compound & symmetry & system & experimental value & theory & remark & result \\
\hline
rhombohedral ScBS3 & R-3, rhombohedral & - & - & r²SCAN & - & volume per atom 20.4 Å³/atom \\
tetragonal Y5GaTe4 & I4/m, tetragonal & - & - & r²SCAN+rVV10 & - & shear modulus μ 38 GPa; Young modulus 94 GPa \\
hexagonal HfNb2C3 & P6_3/mmc, hexagonal & - & - & r²SCAN & - & surface energy of the most stable facet and termination 2.05 J/m2; work function Φ for the most stable facet and termination 3.53 eV \\
monoclinic CaScAl3O7 & P2_1, monoclinic & - & - & HSE06 & - & computed bandgap 5.90 eV \\
K13Sc24S40 & Cm & - & - & r²SCAN+rVV10 & - & elongation of the crystal's equilibrium form 1.04; Wulff shape flatness 1; fractional area of the dominant set of symmetry-equivalent faces on the Wulff polyhedron 42 %; mean surface energy of the equilibrium morphology 0.60 J/m2; formation energy of a 5 nm nanoparticle -1.976 eV/atom; sphericity (Wulff construction) 0.85 \\
orthorhombic ThTaN3 & Pnma, orthorhombic & (010) slab & - & r²SCAN & - & valence band maximum below the vacuum level 4.86 eV \\
orthorhombic Mg6ZnAlSbTe7 & Pma2, orthorhombic & - & - & a search for surface states (r²SCAN+rVV10) & may differ on a face or cut of like energy & computed total extent of surface states into the band gap 0.04 eV; computed energy by which filled surface states extend into the bandgap 0.04 eV; computed band gap narrowing due to unoccupied surface states 0.00 eV \\
Nb7S12F & Cm & (001) surface & - & r²SCAN+rVV10 & - & surface energy per unit area 0.10 J/m2 \\
orthorhombic Cd4SeS3 & Pmn2_1, orthorhombic & - & - & r²SCAN & - & B_0 58 GPa \\
CuMo2O7 & P-1 & - & - & r²SCAN+U & the magnetic order is undecided & maximum magnetic moment on an individual atom 0.68 μ_B; μ_0M_s 0.00 T; min(E_non-FM) − E_FM 0.0 meV per magnetic atom \\
trigonal Sc4Al2O9 & P-3c1, trigonal & - & - & r²SCAN & - & net magnetic moment μ 0.00 Bohr magnetons per atom \\
orthorhombic RbMoSbO6 & Ima2, orthorhombic & - & - & r²SCAN & - & net magnetic moment μ 0.00 Bohr magnetons per atom \\
Ga6SbIO14F2 & P1 & - & - & G0W0 with spin-orbit coupling & - & computed bandgap 3.20 eV \\
rhombohedral Ag2BeGa2O5 & R3m, rhombohedral & - & - & r²SCAN & - & mass per unit volume 6.75 g/cc; energy relative to competing phases 34 meV per atom; cohesive energy per atom 4.62 eV/atom \\
tetragonal FeRuIrGe & P4/nmm, tetragonal & - & - & r²SCAN & - & maximum magnetic moment on an individual atom 3.33 μ_B; μ_0M_s 0.99 T; absolute value of the spin polarization at E_F 57 %; min(E_non-FM) − E_FM 32 meV per magnetic atom \\
tetragonal Rh3Al2Sn & P4/mmm, tetragonal & - & - & r²SCAN & - & volume per atom 14.4 Å³/atom \\
Eu3GaO & I4/mcm & (310) surface & - & r²SCAN & - & work function Φ 2.44 eV \\
TlBi2B5O12 & Pnma & (001) surface & - & HSE06, as a correction to r²SCAN+rVV10 & - & ionisation energy calculated with HSE06 8.31 eV \\
trigonal MgRh3Ga2 & P-3m1, trigonal & - & - & r²SCAN & - & volume per atom 13.7 Å³/atom \\
monoclinic GaCrO3 & C2/c, monoclinic & - & - & r²SCAN+U & - & volume per atom 10.5 Å³/atom \\
trigonal Hg2Zr8N7 & P-3m1, trigonal & - & - & r²SCAN & - & volume per atom 13.8 Å³/atom \\
rhombohedral Cd9In14GeS32 & R3m, rhombohedral & - & - & r²SCAN & - & mass per unit volume 4.77 g/cc; energy relative to competing phases 27 meV per atom; cohesive energy per atom 3.30 eV/atom \\
tetragonal Co8Ir & I4/mmm, tetragonal & - & - & r²SCAN & - & net magnetic moment μ 1.78 Bohr magnetons per atom \\
wurtzite-derived zinc silicon nitride & - & (110) slab & - & r²SCAN+rVV10 & - & valence band maximum below the vacuum level 5.06 eV \\
orthorhombic TiSe5 & Cmcm, orthorhombic & - & - & r²SCAN+rVV10 & - & exfoliation energy 17.7 meV/Å^2 \\
tetragonal ZnIn2Se4 (zinc indium selenide) & I-4, tetragonal & - & density 5.44 g/cm³ (defect chalcopyrite) & r²SCAN+rVV10 & - & mass per unit volume 5.40 g/cc; energy relative to competing phases -20 meV per atom; cohesive energy per atom 3.26 eV/atom \\
LaBiO2S & I4mm & - & - & r²SCAN+rVV10 & - & mass per unit volume 7.41 g/cc; cohesive energy per atom 5.38 eV/atom \\
hexagonal strontium nickelate & P6_3/mmc, hexagonal & - & - & r²SCAN+U & - & volume per atom 11.9 Å³/atom \\
Ba2NiPd2PtTl2In2 & Pm & - & - & r²SCAN & - & mass per unit volume 9.29 g/cc; energy relative to competing phases 70 meV per atom; cohesive energy per atom 3.67 eV/atom; density of states at the Fermi energy 0.64 per eV per atom \\
hexagonal TmAgSi & P-62m, hexagonal & - & - & r²SCAN & - & shear modulus μ 64 GPa; Young modulus 158 GPa \\
monoclinic Sr2Pa2O7 & P2_1, monoclinic & (001) slab & - & r²SCAN & - & valence band maximum below the vacuum level 5.23 eV \\
trigonal Co3PtCu2 & P-3m1, trigonal & - & - & r²SCAN & - & ΔE_f -0.05 eV/atom \\